r²SCAN ΔSCF on r²SCAN+rVV10 geometries predicts that a surface Hf atom (bonded to 6 O, and to O of the adsorbate; 3.8 Å below the adsorbate-free surface's top heavy atom) beside reacted MoO2Cl2 (split into ClMoO2 (on Hf and O) and Cl (on Hf)) on F-terminated amorphous HfO₂ (6.7 F nm⁻²) (surface coverage 0.84 nm⁻²) (remark: its lab check passed, but had no case like this; one small patch, and a learned potential made the glass; the surface is metastable, as it has a lower form; other products may be lower; less sure for a transition metal in a compound) has a ΔBE(Hf 4f7/2) vs. the substrate peak of 0.24 eV, an initial-state contribution to the substrate-referenced hafnium 4f7/2 binding-energy shift of 0.25 eV and a Hf 4f7/2 core-level shift from the substrate line (final-state part only) of -0.01 eV.